Computed values

Mo3Se2S2 in C2/m, on the lattice of Bi3Se2S2; SCAN+rVV10; theoretical energy gap 0.00 eV
NiCrY2Ge4 in Amm2; PBEsol (remark: not the ground state); formation energy -0.53 eV per atom
TaZrCoSi2 in C2/m; PET-OMat-S (machine-learned potential); V/N 15.1 Å^3/atom
RhTaTi2 in Ama2; r2SCAN; density of states N(E) averaged over approximately EF ± 0.2 eV 1.022 states/eV per atom
PdPtAuZn in I4/mmm; HSE06; density of states N(E) averaged over approximately EF ± 0.2 eV 0.232 states/eV per atom
Fe3RuTi4 in I4/mmm, -0.75% biaxial strain in the (001) plane; r2SCAN; strain perpendicular to the (001) plane 0.385 %
Mg2Pt4B in Cmmm, at 3 GPa; r2SCAN; density of states N(E) averaged over approximately EF ± 0.2 eV 0.281 states/eV per atom
VMgF6 in I4/mmm; MVS; net spin moment 0.12 μ_B/atom
NiCo2Si2 in P3m1; r2SCAN; density of states N(E) averaged over approximately EF ± 0.2 eV 0.692 states/eV per atom; degree of spin polarisation around EF -44.83 %; maximum site-projected spin moment 1.903 Bohr magnetons
TiZrTa2Si4 in Pm; PET-OMAD-S (machine-learned potential); compression modulus 165 GPa
Cu4AgPt2Ru in R-3m; PBEsol+DMFT; largest long-lived d-shell local moment in the paramagnetic state 0.845 Bohr magnetons; maximum equal-time d-shell moment 1.697 Bohr magnetons; quasiparticle mass enhancement 1.450
Mo3CrC2N2 in P-6m2; r2SCAN; V/N 9.7 Å^3/atom